| crystal | system | method | remark | permeation barrier (highest point on the lowest-barrier path through the glass, relative to the free gas) [eV] | E<sub>a</sub> for diffusion (highest transition state on the easiest route through the glass vs. the most stable site) [eV] | zero-point contribution to the permeation barrier [eV] |
|---|---|---|---|---|---|---|
| glassy Ta<sub>2</sub>O<sub>5</sub> | one N2 molecule, at the bottleneck of one simulation cell, within a ring of 5 Ta and 5 O, centered 1.31 Å from the nearest atom of the unperturbed glass, shortest contact N···O 2.41 Å | r2SCAN+rVV10 | not checked against measurements; a learned potential made the glass; bonds of the glass change | 3.33 | 3.70 | 0.07 |
| fluorosilicate glass (SiOF) with 7% F (modelled as Si36F8O68) | one Cl2 molecule, at one cell's bottleneck, in a ring of 8 Si and 8 O atoms, centred 2.44 Å from the nearest atom of the undisturbed glass, closest contact Cl to O 2.84 Å | r2SCAN+rVV10 | not checked against measurements; the glass is a bond-switching model | 0.82 | 1.32 | 0.04 |